DFT results

rev-vdW-DF2//r2SCAN+rVV10 run on HfF4(100), reaction Hf(NMe2)3* + F* + Ga(NMe2)3(g) → Hf(NMe2)4* + GaF(NMe2)2(g) at a top Hf atom (originally bonded to 6 F), 1.52 nm² cell (remark: not checked against measurements; a state may be metastable) finished: energy change on ligand uptake = -0.08 eV
HSE06-D3(BJ)//r2SCAN+rVV10 run on amorphous HfO2 with 6.7 F per nm², reaction Hf(acac)3* + F* + Sn(acac)2(g) → Hf(acac)4* + SnF(acac)(g) at a top Hf atom (originally bonded to 5 F and 1 O), 1.19 nm² cell (remark: not checked against measurements; a state may be metastable; crowded by its periodic images; one patch of a glass that a learned potential made; the surface is metastable, as it has a lower form) finished: energy change on ligand uptake = -0.07 eV
HSE06-D3(BJ)//r2SCAN+rVV10 run on fluorinated (0001)-oriented alpha-phase Al₂O₃, fluorine areal density 15.3×10¹⁴ cm⁻², reaction AlH* + F* + SiH4(g) → AlH2* + SiH3F(g) at a top Al atom (originally bonded to 3 O and 3 F), simulation cell with a 1.37 nm² cross-section parallel to the surface (remark: not checked against measurements) finished: energy change on ligand uptake = 0.93 eV
ωB97M-V//r2SCAN+rVV10 run on α-AlF₃(011̄2) with one extra AlF₃ formula unit, reaction Al(C2H5)2* + F* + C2H6(g) → Al(C2H5)3* + HF(g) at the added Al atom (originally bonded to 5 F), simulation cell with a 1.92 nm² cross-section parallel to the surface (remark: not checked against measurements; a state may be metastable) finished: energy change on ligand uptake = 2.95 eV
RPBE//r2SCAN+rVV10 run on fluorinated hexagonal wurtzite (P6_3mc) ZnO(101̄0) with 11.9 F/nm², reaction Zn* + F* + CH3COOH(g) → Zn(CH3COO)* + HF(g) at a top Zn atom (originally bonded to 4 F and 1 O), simulation cell with a 1.34 nm² cross-section parallel to the surface (remark: not checked against measurements; the surface is metastable, as it has a lower form) finished: energy change on ligand uptake = 0.42 eV
RPBE//r2SCAN+rVV10 run on bare monoclinic HfO2(-111), reaction Hf(CH3COO)3* + CH3COOH(g) → Hf(CH3COO)4* + H* (on O) at a top Hf atom (originally bonded to 6 O), 1.31 nm² cell (remark: not checked against measurements; a state may be metastable; crowded by its periodic images; the last uptake includes an O atom's return to its site) finished: energy change on ligand uptake = -0.59 eV
rev-vdW-DF2//r2SCAN+rVV10 run on amorphous SiO₂ with 1.4 free OH groups per square nanometre, reaction Si* + Hacac(g) → Si(acac)* + H* (on O) at a top Si atom (originally bonded to 4 O), simulation cell with a 1.45 nm² cross-section parallel to the surface (remark: not checked against measurements; one patch of a glass that a learned potential made; the site is in a strained three-membered ring; the surface is metastable, as it has a lower form) finished: energy change on ligand uptake = -1.27 eV
HSE06-D3(BJ)//r2SCAN+rVV10 run on fluorinated rutile SnO₂ (110) facet with 9.3 × 10¹⁴ F atoms/cm², reaction Sn(hfac)* + F* + Hhfac(g) → Sn(hfac)2* + HF(g) at a top Sn atom (originally bonded to 5 O and 1 F), simulation cell with a 1.29 nm² cross-section parallel to the surface (remark: not checked against measurements; a state may be metastable; crowded by its periodic images; sensitive to the slab's thickness) finished: energy change on ligand uptake = 1.85 eV
rev-vdW-DF2//r2SCAN+rVV10 run on bare (010) face of beta-phase Ga₂O₃, reaction Ga(OCH3)* + CH3OH(g) → Ga(OCH3)2* + H* (on O) at a top Ga atom (originally bonded to 3 O), simulation cell with a 1.37 nm² cross-section parallel to the surface (remark: not checked against measurements; the surface is metastable, as it has a lower form) finished: energy change on ligand uptake = -2.40 eV
ωB97M-V//r2SCAN+rVV10 run on amorphous AlOF, reaction Al* + F* + C2H6(g) → Al(C2H5)* + HF(g) at a top Al atom (originally bonded to 4 F and 2 O), in a rebuilt form of the surface, 1.39 nm² cell (remark: not checked against measurements; one site of one small amorphous model) finished: energy change on ligand uptake = 2.09 eV
rev-vdW-DF2//r2SCAN+rVV10 run on bare hexagonal La2O3(0001), reaction La* + Hhfac(g) → La(hfac)* + H* (on O) at a top La atom (originally bonded to 6 O), 1.20 nm² cell (remark: not checked against measurements) finished: energy change on ligand uptake = -1.91 eV
ωB97M-V//r2SCAN+rVV10 run on HfF₄ (amorphous), reaction Hf(NH3)* + NH3(g) → Hf(NH3)2* at a top Hf atom (originally bonded to 6 F), simulation cell with a 1.39 nm² cross-section parallel to the surface (remark: not checked against measurements; one site of one small amorphous model) finished: energy change on ligand uptake = -1.12 eV
RPBE//r2SCAN+rVV10 run on (0001) LaF₃ surface, reaction La(NMe2)* + F* + HNMe2(g) → La(NMe2)2* + HF(g) at a top La atom (originally bonded to 9 F), simulation cell with a 1.33 nm² cross-section parallel to the surface (remark: not checked against measurements; a state may be metastable) finished: energy change on ligand uptake = 2.36 eV
rev-vdW-DF2//r2SCAN+rVV10 run on bare bixbyite In2O3(111), reaction In(acac)2* + Hacac(g) → In(acac)3* + H* (on O) at a top In atom (originally bonded to 5 O), 1.78 nm² cell (remark: not checked against measurements; a state may be metastable; crowded by its periodic images) finished: energy change on ligand uptake = -0.94 eV
rev-vdW-DF2//r2SCAN+rVV10 run on InF3(01-12), reaction In(NMe2)2* + F* + Ga(NMe2)3(g) → In(NMe2)3* + GaF(NMe2)2(g) at a top In atom (originally bonded to 6 F), 1.17 nm² cell (remark: not checked against measurements; a state may be metastable) finished: energy change on ligand uptake = -0.09 eV
RPBE//r2SCAN+rVV10 run on NiCl₂ (101̄4) with one NiCl₂ unit added, reaction Ni(NH3)* + NH3(g) → Ni(NH3)2* at the added Ni atom (originally bonded to 4 Cl), simulation cell with a 1.44 nm² cross-section parallel to the surface (remark: not checked against measurements) finished: energy change on ligand uptake = -0.58 eV
HSE06-D3(BJ)//r2SCAN+rVV10 run on (101̄4) FeCl₂ surface, reaction Fe* + PMe3(g) → Fe(PMe3)* at a top Fe atom (originally bonded to 5 Cl), simulation cell with a 1.50 nm² cross-section parallel to the surface (remark: not checked against measurements) finished: energy change on ligand uptake = -1.39 eV
r2SCAN+rVV10 run on GaF3(01-12) at its fivefold site, reaction Ga(CH3)* + F* + Al(CH3)3(g) → Ga(CH3)2* + AlF(CH3)2(g) at a top Ga atom (originally bonded to 5 F), 2.01 nm² cell (remark: not checked against measurements; a state may be metastable) finished: energy change on ligand uptake = -0.22 eV
r2SCAN+rVV10 run on β-ZrF4(100), reaction Zr(OiPr)2* + F* + iPrOH(g) → Zr(OiPr)3* + HF(g) at a top Zr atom (originally bonded to 6 F), 1.54 nm² cell (remark: not checked against measurements; a state may be metastable) finished: energy change on ligand uptake = 0.69 eV
HSE06-D3(BJ)//r2SCAN+rVV10 run on (001) SnF₄ surface, reaction Sn(CH3)2* + F* + Al(CH3)3(g) → Sn(CH3)3* + AlF(CH3)2(g) at a top Sn atom (originally bonded to 6 F), simulation cell with a 1.65 nm² cross-section parallel to the surface (remark: not checked against measurements; a state may be metastable) finished: energy change on ligand uptake = -0.45 eV
r2SCAN+rVV10 run on (101̄4) CoCl₂ surface, reaction Co(C2H5)* + Cl* + C2H6(g) → Co(C2H5)2* + HCl(g) at a top Co atom (originally bonded to 5 Cl), simulation cell with a 1.49 nm² cross-section parallel to the surface (remark: not checked against measurements; another spin state is close in energy; its electronic state is in doubt) finished: energy change on ligand uptake = 1.81 eV
rev-vdW-DF2//r2SCAN+rVV10 run on (001) CuCl₂ surface, reaction Cu* + N2H4(g) → Cu(N2H4)* at a top Cu atom (originally bonded to 4 Cl), simulation cell with a 1.67 nm² cross-section parallel to the surface (remark: not checked against measurements; a lower magnetic state may exist; a state may be metastable; its electronic state is in doubt) finished: energy change on ligand uptake = -0.76 eV
HSE06-D3(BJ)//r2SCAN+rVV10 run on ZnF₂ (110) with one ZnF₂ unit added, reaction Zn(hfac)* + F* + Hhfac(g) → Zn(hfac)2* + HF(g) at the added Zn atom (originally bonded to 5 F), simulation cell with a 1.65 nm² cross-section parallel to the surface (remark: not checked against measurements) finished: energy change on ligand uptake = -0.33 eV
rev-vdW-DF2//r2SCAN+rVV10 run on β-Si₃N₄(0001) surface terminated with 6.0 F and 6.0 NH per nm², reaction Si* + F* + Hhfac(g) → Si(hfac)* + HF(g) at a top Si atom (originally bonded to 3 N and 1 F), simulation cell with a 1.50 nm² cross-section parallel to the surface (remark: not checked against measurements) finished: energy change on ligand uptake = 0.70 eV